{"compound": "AsNaNi", "space_group": "P4/nmm, #129", "method": "r2SCAN+rVV10", "average volume per atom [A^3/atom]": 17.5}
{"compound": "AuGaCl4", "space_group": "P-42c", "method": "r²SCAN", "average volume per atom [A^3/atom]": 28.9}